Computed values

1. Co8AlO4(PO4)3F4 (space group P1): r²SCAN+U ΔEf -2.05 eV atom⁻¹
2. Rb3SbS3 (space group P213): r2SCAN ΔEf -1.16 eV atom⁻¹
3. HgSn4S8 (space group R-3m): r²SCANh ΔEf -0.39 eV atom⁻¹
4. Ba5Nb2O9(O2) (space group C2/c): r2SCAN ΔEf -2.97 eV atom⁻¹
5. PrAlGe2 (space group P-3m1): r2SCAN ΔEf -0.57 eV atom⁻¹
6. Mg8Al16Ge8PN31 (space group Cm): r²SCANh ΔEf -1.11 eV atom⁻¹
7. Rb2CaP2O6 (space group R-3m): HSE06 ΔEf -2.52 eV atom⁻¹
8. Zr2GaSi (space group Amm2): r2SCAN ΔEf -0.88 eV atom⁻¹
9. Pt3Si2 (space group Cmcm): r2SCAN ΔEf -0.67 eV atom⁻¹
10. Y2Te4O11 (space group C2/c): HSE06 ΔEf -1.85 eV atom⁻¹
11. ErNi4Ge (space group Cmmm): r2SCAN ΔEf -0.51 eV atom⁻¹
12. AgCuZnSnTe4 (space group I-4): r²SCAN+rVV10 ΔEf -0.23 eV atom⁻¹
13. K2AuGa (space group P4/nmm): r²SCAN+rVV10 ΔEf -0.18 eV atom⁻¹
14. InZr2Te4 (space group P2/m): r²SCAN+rVV10 ΔEf -0.86 eV atom⁻¹
15. Sr16Nb7SbO24N8 (space group Amm2): r2SCAN ΔEf -2.62 eV atom⁻¹
16. YCu2O4 (space group C2/c): r2SCAN ΔEf -1.91 eV atom⁻¹